NaBi₃O₄Cl₂ (space group Amm2, no. 38)
functional: r2SCAN+rVV10
magnetic moment: 0.00 Bohr magnetons per atom

tantalum oxydichloride (space group C2/m, no. 12)
functional: HSE06, of the electrons alone, at long wavelengths
refraction index: 1.972
n_max − n_min: 0.582

MgTiO₂(OH)₂ (space group Pm, no. 6)
functional: r2SCAN
D_calc: 3.38 g/cm³
ΔE vs. competing phases: 6 meV per atom
cohesive energy: 5.22 eV/atom

Pd₄Al₃Si (space group R3, no. 146)
functional: r2SCAN
heat of formation: -0.82 eV/atom

Pb₂Ge₁₀Te₁₁I₂ (space group Cm, no. 8)
functional: r2SCAN+rVV10
V/N: 29.3 Å^3/atom

TiCuH (space group P4/nmm)
functional: r2SCAN
D_calc: 6.11 g/cm³
ΔE vs. competing phases: 41 meV per atom
cohesive energy: 3.93 eV/atom
density of states at the Fermi level: 0.41 per eV per atom

CsBrCl₄ (space group C2/m, no. 12)
functional: r2SCAN+rVV10
D_calc: 3.09 g/cm³
ΔE vs. competing phases: 14 meV per atom
cohesive energy: 2.20 eV/atom

Ca₂PdH₅ (space group I4mm, no. 107)
functional: r2SCAN+rVV10
D_calc: 3.63 g/cm³
ΔE vs. competing phases: 55 meV per atom
cohesive energy: 3.14 eV/atom
density of states at the Fermi level: 0.09 per eV per atom